Crystal	Space group	Case	Method	Remark	Result
monoclinic CsHgBrI2	P21/m	-	SevenNet-0 (machine-learned potential)	doubtful: it relaxed to a cell whose proportions differ from the given one's by over 8%	energy of formation -1.04 eV per atom
HfRh6SiP3	P-6	neutral P vacancy, 33-atom cell	r²SCAN	-	mean outward shift of the defect site's first shell of neighbours 0.073 Å; largest shift of a host atom 0.469 Å
CoPt3Ni3	-	(010) film, about 7 Å thick (on the ordered crystal's own axes), with Ru for the outermost Pt	r²SCAN	-	net moment 0.91 μB per atom
tetragonal CsMgBi	P4/nmm	(100) slab, 12.5 Å film	BLYP+D3(BJ)	doubtful: it includes the strain energy of another functional's geometry	surface energy 0.61 J/m²
orthorhombic Sc2Mo2Cr7Co	Cmm2	close pair	PBEsol	-	density of states within about 0.4 eV of the Fermi level 1.037 states/eV per atom; interaction energy of the pair (negative for attraction) -0.135 eV
trigonal Hf2Zr3N4	P-3m1	(10-10) slab, 11.1 Å film	r²SCAN	-	work function 3.60 eV
VPd3Cu2	P4/mmm	(101) surface, 13.2 Å film	PBEsol	-	surface energy 2.07 J/m²
monoclinic Pd8Al2Sb	C2/m	(100) slab, 19.8 Å film	HSE03	-	work function 4.52 eV